compound	case	theory	remark	result
dried a-SiO2 with strained, exposed Si atoms and 1.4 free OH groups per nm²	surface Si atom (bonded to H and 3 O; 1.4 Å below the adsorbate-free surface's top heavy atom) beside reacted Si2H6 (split into H5Si2 (on O) and H (on Si)), coverage = 0.69/nm2	r²SCAN on r²SCAN+rVV10 geometries	one small patch, and a learned potential made the glass; the surface is metastable, as it has a lower form; other products may be lower	Si Bader charge (ground state) 3.10 e; QTAIM charge of Si in the presence of the core hole, including the hole's charge 3.06 e
bare NiSi(010), in the setting Pnma, whose b is the shortest axis	surface Si atom (bonded to 4 Ni and Si, and to Si of the adsorbate; 0.1 Å above the adsorbate-free surface's top heavy atom) beside reacted SiMe2Cl2 (split into C2H6ClSi (on Ni and Si) and Cl (on Si)), coverage 0.89 per nm²	r²SCAN on r²SCAN+rVV10 geometries	the thin slab distorts; the surface is metastable, as it has a lower form; other products may be lower	Si Bader charge (ground state) 0.27 e; QTAIM charge of Si in the presence of the core hole, including the hole's charge -0.82 e
amorphous Si3N4 with 4.3 NH2 and 4.3 NH per nm²	surface Si atom (bonded to 3 N, and to N of the adsorbate; 1.4 Å below the adsorbate-free surface's top heavy atom) beside intact adsorbed BuNH2, coverage 0.86 per nm²	r²SCAN on r²SCAN+rVV10 geometries	one small patch, and a learned potential made the glass; the surface is metastable, as it has a lower form; a bond of the surface opens	Si Bader charge (ground state) 3.07 e; QTAIM charge of Si in the presence of the core hole, including the hole's charge 3.01 e
bare (100)-oriented silicon surface with asymmetric dimers in a primitive (2×2) pattern	Si atom (in Cl5Si2; bonded to 2 Cl and Si, and to Si of the surface) of reacted Si2Cl6 (split into Cl5Si2 (on Si) and Cl (on Si)), coverage = 0.85/nm2	r²SCAN on r²SCAN+rVV10 geometries	other products may be lower	Si Bader charge (ground state) 1.31 e; QTAIM charge of Si in the presence of the core hole, including the hole's charge 0.35 e; change in adsorbate Bader electron population from the ground state to the core-hole state (overestimates electron transfer) 0.61